Simulation summary

Calculations on Cu2CaGeS2Se2 (space group C2) with MACE-MPA-0 (machine-learned potential) yield a bulk modulus K of 47 GPa.
Calculations on Ba6Cu5O15 (space group R32) with SevenNet-0 (machine-learned potential) yield a bulk modulus K of 86 GPa.
With PBEsol, we obtain for D022 zirconium trialuminide a bulk modulus K of 108 GPa.
With PET-OMAD-S (machine-learned potential), we obtain for Sr4CaHg (space group P4/mmm) a bulk modulus K of 16 GPa.
Calculations on W6SnPb (space group Pm-3) with MACE-MPA-0 (machine-learned potential) yield a bulk modulus K of 290 GPa.
With r²SCAN, we obtain for Ti5Ni3 (space group Im-3m) a bulk modulus K of 150 GPa.
Calculations on Eu2CuH6 (space group P-3m1) with MACE-MPA-0 (machine-learned potential) yield a bulk modulus K of 63 GPa.
Calculations on Sr2LuBiO6 (space group C2/m) with MACE-MPA-0 (machine-learned potential) yield a bulk modulus K of 124 GPa.
Calculations on Nb3TiSi2Sn2 (space group P3m1) with PET-OMAD-S (machine-learned potential) yield a bulk modulus K of 121 GPa.
Calculations on Sr5N2Se2 (space group C2/m) with MACE-MPA-0 (machine-learned potential) yield a bulk modulus K of 44 GPa.
Calculations on ScHfPb (space group P4/nmm) with PET-MAD-S 1.6 (machine-learned potential) yield a bulk modulus K of 73 GPa.
With MACE-MPA-0 (machine-learned potential), we obtain for In2CuMnS4 (space group Amm2) a bulk modulus K of 51 GPa.
Experiment gives ZnAl2O4 (Fd-3m) a bulk modulus of 201.7 GPa. Calculations on zinc aluminate (space group Cmcm) with SevenNet-l3i5+D3(BJ) (machine-learned potential) yield a bulk modulus K of 202 GPa.
With PET-OMat-S (machine-learned potential), we obtain for NiSi2 (space group Fm-3m) a bulk modulus K of 141 GPa.
Calculations on ordered Cd0.5Hg0.5Se0.75S0.25 (space group Pm) with SevenNet-0 (machine-learned potential) yield a bulk modulus K of 45 GPa.
With r²SCAN, we obtain for Ti4CrN4 (space group I4/m) a bulk modulus K of 215 GPa.